Calculated properties

Compound & Symmetry & Method & Remark & Electron effective mass [m₀] \\
\hline
CuCNTe & R3m & PBEsol+D3(BJ) & - & 0.64 \\
CaCdO$_{2}$ & P3$_{1}$21 & GGA-PBEsol & - & 0.37 \\
Ag2AuTeSe3Br & Cm & TASK & - & 0.16 \\
magnesium gallate (MgGa$_{2}$O$_{4}$) & Cmcm & TASK & - & 0.32 \\
FrRb$_{2}$Ag$_{3}$Sb$_{2}$ & R-3m & MS0 & - & 0.34 \\
SrPbNb2O8 & C2/m & DFT-LDA & - & 2.85 \\
YTlSTe & R3m & HSE & - & 1.12 \\
CaBe$_{5}$P$_{4}$ & P-3m1 & DFT-LDA & - & 0.48 \\
PdPtAgS$_{3}$ & C2/m & LMBJ & doubtful & 0.37 \\
Rb2NaTeH & P4/mmm & mTASK & - & 0.48 \\
HgAlGaSe$_{2}$ & C2/m & mTASK & doubtful & 0.40 \\
Ti$_{2}$SnS$_{6}$ & P-3m1 & mBEEF & - & 0.86 \\